Q: What does SevenNet-l3i5 (machine-learned potential) give for CsS₂V [C2/c] (-2% uniaxial strain along [010])?
A: The mean atomic volume is 32 Å3/atom.

Task: estimate the rVV10 result for GaO₂PS [P4mm].
Answer: mean atomic volume 14 Å3/atom